DFT results

DFT-r2SCAN gives O at the Ir/TaN coincidence phase boundary, (111) plane of Ir against the Ta-terminated (0001) plane of WC-type TaN (one solute atom per 1.02 nm², matched at 16:13 surface cells, rotated by 13.9°, TaN strained by 2.7% and 2.7%) (remark: not checked against measurements; an idealized interface, with no sites tried inside the TaN) a ΔE_seg for the most stable segregation site, bulk Ir substitutional reference (negative = attractive) of -4.53 eV.
DFT-r2SCAN gives an In-on-Ti substitution (InTi) in anatase titania (remark: the spin is unsure; this charge state isn't settled) an on-site magnetic moment of In in the 0 charge state, integrated over the PAW sphere of -0.01 Bohr magnetons.
scalar-relativistic PBE0 predicts that an isolated pair of neutral Al and Re atoms (lowest electronic state found, relative to the separate atoms) (remark: not checked against measurements; lacks spin-orbit coupling, which matters here) has an interaction energy at a separation of 1.5 Å of 12.58 eV, an interaction energy at a separation of 1.6 Å of 7.605 eV, an interaction energy at a separation of 1.8 Å of 1.942 eV, an interaction energy at a separation of 2 Å of -0.494 eV and an interaction energy at a separation of 2.2 Å of -1.280 eV.
rev-vdW-DF2//r2SCAN+rVV10 gives the reaction O-H* + SiH2(NEt2)2 → O-SiH2(NEt2)* + HNEt2 (first ligand exchange) on hydroxylated monoclinic ZrO2(-111), with 4.5 bridging OH per nm² (1.33 nm² cell) (remark: r2SCAN+rVV10 missed its lab check on barriers; a higher saddle may lie on the way) an activation barrier relative to the adsorbed state of 0.31 eV, an energy of the transition state above the separated reactants of -1.15 eV and an overall energy barrier including desorption (largest rise from any state to a later one) of 1.10 eV.
rev-vdW-DF2//r2SCAN+rVV10 predicts that the reaction O-[C5H15N2Si]* + HfCl4 → O-HfCl3* + [C5H15N2Si]Cl at a full inhibitor layer of tris(dimethylamino)(methyl)silane (bound by SiMe(NMe2)3 + H* → SiC5H15N2* + C2H7N; 1.4 per nm²) on amorphous SiO₂ film surface with an areal OH density of 4.1/nm² (1.45 nm² cell) (remark: not checked against measurements; one patch of a glass that a learned potential made; other bonds change too; the slab has a lower form) has a ΔE, separated reactants → adsorbed products of -0.75 eV and a ΔE, separated reactants → separated products of -0.15 eV.
ωB97X-D3(BJ) gives gaseous Si(CF3)4 (name: tetrakis(trifluoromethyl)silane) a distance between the central Si atom and a coordinating C atom of 1.926 angstrom, a smallest C–Si–C bond angle of 109 ° and a maximum C–Si–C valence angle of 110 °.
r2SCAN+rVV10//rev-vdW-DF2 gives *SiClCH₃ → *CH₃ + *SiCl on the Si-terminated (112) facet of tetragonal-phase MoSi₂ (remark: not checked against measurements; the surface itself rearranges) an energy of reaction with all species adsorbed separately of -0.16 eV.
PBE0-D3(BJ)//ωB97X-D3(BJ) gives the gas-phase dissociative electron attachment e⁻ + In(C5Me5)Me2 → In(C5Me5)Me + CH3⁻ (remark: not checked against measurements) a thermochemical reaction threshold ΔE(0 K) of 2.42 eV.
r2SCAN+rVV10 gives a single Ru atom adsorbed on a pseudomorphic Ta bilayer on W(110) (remark: this method missed its lab check on metal adatoms; the added element's arrangement is assumed) an adsorption energy relative to the free atom (negative = bound) of -6.639 eV.
DFT-PBEsol predicts that the fcc Ir(111)/Ir(111) interface with 12.1 × 10¹⁴ S atoms/cm² between the two sides (listed from the bottom up, close-packed rows parallel, the two leads aligned) (remark: the same calculation in r2SCAN missed its lab check; an idealized interface) has a smallest work of separation among the possible fracture planes of 0.30 J/m^2.
ωB97M-V//ωB97X-D3(BJ) predicts that the gas-phase dissociative ionization e⁻ + Ge(vinyl)3 → Ge(vinyl)2⁺ + C2H3 + 2 e⁻ (remark: not checked against measurements) has a thermochemical reaction threshold ΔE(0 K) of 10.07 eV.
vdW-DF2 predicts that SiH3(NEt2) adsorbed on bare cubic TaN(100), distorted (coverage 0.65 per nm², intact) (remark: the same calculation in r2SCAN+rVV10 missed its lab check; the clean slab has a lower form in this method; the thin slab distorts; the surface is metastable, as it has a lower form; at best metastable, as a reacted form is lower in r2SCAN+rVV10) has an adsorption energy, negative when adsorption is favourable of -1.11 eV.
HSE06//r2SCAN+rVV10 gives initially bare wurtzite ZnO(10-10), after adsorbing 8.9 HCl per nm² (1.34 nm² cell) (remark: a rebuilt layer, which a real surface needn't reach) a vacuum level shift relative to the unmodified surface, referenced to the electrostatic potential deep in the slab of 1.55 eV.
DFT-r2SCAN predicts that a C interstitial (Cᵢ) in 4H-carborundum (space group P6₃mc, no. 186) (4H polytype, charge -2, C1 symmetry, local vibrational mode: the 2nd highest of 2) has a Δω_harm (¹²C→¹³C at defect C) of -12.0 cm⁻¹ and a Δω_harm (¹²C→¹³C, one C at 1.47 Å from defect C) of -16.8 cm⁻¹.
rev-vdW-DF2 gives substitutional Pt at the Ti site 4.7 Å below the Si-terminated C54-TiSi₂(111) surface (axes a < b < c) (remark: the clean surface is partly reconstructed) a height of Pt relative to the top atomic plane of the clean surface of -4.81 angstrom, a deviation of the platinum atom from the regular lattice position of 0.13 angstrom, a distance from the platinum atom to its nearest silicon neighbor of 2.51 angstrom, a net Bader charge of Pt of -1.14 e and a largest shift in a host atom's position of 0.18 angstrom.
binary-encounter-Bethe (BEB) theory on Hartree-Fock orbitals with an ωB97M-V threshold gives gaseous AlMe(SMe) (name: (methanethiolato)(methyl)aluminium) (remark: not checked against measurements) a total electron ionization (EI) cross-section maximum of 13.3 Å² and an electron energy at the ionization cross section maximum of 62 eV.
ωB97X-D3(BJ) gives gaseous Ru(C2Me2)(CO)4⁻ (doublet, in loosely held pieces, anion of: (2-butyne)tetracarbonylruthenium) a shortest Ru–C distance of 1.883 angstrom.
r2SCAN molecular dynamics predicts that the N primary knock-on atom (PKA) in trisilicon tetranitride (Si₃N₄) (β-Si3N4 structure, on a threefold axis, bonded to 3 Si, 182-atom cell at 0 K, kicked about 3° off [-1010], 50° from pointing at a bonded neighbour, on a line that passes 1.3 Å from the Si atom 1.1 Å ahead) has a maximum kinetic energy of any atom other than the PKA at a recoil energy of 11.9 eV of 1.4 eV, a maximum kinetic energy of any atom other than the PKA at a recoil energy of 13.1 eV of 2.0 eV, a maximum kinetic energy of any atom other than the PKA at a recoil energy of 14.3 eV of 0.9 eV, a maximum kinetic energy of any atom other than the PKA at a recoil energy of 17.2 eV of 3.1 eV, a maximum kinetic energy of any atom other than the PKA at a recoil energy of 20.6 eV of 5.5 eV and a maximum kinetic energy of any atom other than the PKA at a recoil energy of 22.6 eV of 6.4 eV.
DFT-r2SCAN predicts that monoclinic (P21/c) HfO2 with Al on 12.5% of the cation sites and compensating vacancies on 3.12% of the O sites, with the dopants clustered on neighbouring sites (stress-free, Hf28Al4O62 cell) (remark: not checked against measurements) has a calculated energy gap (counting any defect levels) of 4.33 eV.
HSE06 (relaxed in HSE06) predicts that O vacancy in amorphous In–Ga–O with a cation ratio In:Ga of 1:5 (180-atom sample no. 8, Fermi level at the conduction band minimum, against ½O2) (remark: a learned potential made the glass; not checked against measurements) has a ΔEf of the most stable configuration among the sites, q = +2 of 2.64 eV and a ΔEf of the most stable configuration among the sites, q = 0 of 2.68 eV.
ωB97X-D3(BJ) gives gaseous CaI2⁺ (doublet, rearranged, cation of: calcium diiodide) an E_ZPE of 0.037 eV.
DFT-PBEsol predicts that rutile TiO2 with 2 Al for Ti and 1 O vacancy in 8 formula units (lowest arrangement found, (001) film at +2% biaxial strain, space group Cm) (remark: not checked against measurements) has a lowest zone-centre optical mode frequency (23-atom cell, LO–TO splitting neglected) of 90 cm⁻¹ and a highest zone-centre optical phonon frequency in the 23-atom cell without LO-TO splitting of 848 cm⁻¹.
LAK on r2SCAN geometries gives an O atom (bonded to 2 In and 1 Zn; 3.25 Å from the defect) at interstitial H (charge +1; as a hydroxyl; nearest metals Ga at 2.5 Å, In at 2.7 Å, Zn at 3.0 Å, In at 3.2 Å and Ga at 3.6 Å) in amorphous InGaZnO4 (cooled at 270 K/ps) (remark: such values missed their lab check; a learned potential made the glass) a C_Q(¹⁷O) of 5.13 MHz.
transition-state theory on r2SCAN+rVV10 gives the etch step (*Si)2(*SiH)GeH + HCl(g) → (*Si)(*SiH)GeHCl + *SiH (HCl breaking the Ge-Si back bond) on Si0.5Ge0.5(100)-(2×1), with one H on each dimer atom (at a site where one Ge atom starts bonded to H at 1.54, Si at 2.40, Si at 2.41, Si at 2.44 Å, 1.22 nm² cell) (remark: this method missed its lab check on barriers; a lower path may exist; one random arrangement of the alloy; other bonds change too) a log10 r (r in s⁻¹ per free site) from the gas phase at 1 Torr, 25 °C of -25.0, a log10 r (r in s⁻¹ per free site) from the gas phase at 1 Torr, 250 °C of -13.0, a log10 r (r in s⁻¹ per free site) from the gas phase at 1 Torr, 600 °C of -6.6, a log10 k_ads→TS (s⁻¹) at 25 °C, adsorbed state as reactant of -18.7 and a log10 k_ads→TS (s⁻¹) at 250 °C, adsorbed state as reactant of -5.6.